Calculated properties

BiGa₅Ag (P4/mmm)
functional: DFT-r2SCAN
nearest-neighbour bond length d(Ag–Ga): 2.89 Å
closest Ga–Ga contact distance: 2.89 Å
nearest-neighbour bond length d(Ga–Bi): 3.06 Å

IrPb₃O₇ (Cmcm)
functional: DFT-r2SCAN
absolute local spin moment on Ir including SOC: 0.33 μB

Sc2CoPd (P4/mmm)
functional: DFT-r2SCAN
calculated bandgap: 0.0 eV

Y2RhAs2 (P63/mmc)
functional: DFT-r2SCAN
PDOS(EF) of yttrium 4d orbitals per eV per atom of Y: 0.34
PDOS(EF) of rhodium 4d orbitals per eV per atom of Rh: 1.25
PDOS(EF) of arsenic 4s orbitals per eV per atom of As: 0.008
PDOS(EF) of arsenic 4p orbitals per eV per atom of As: 0.38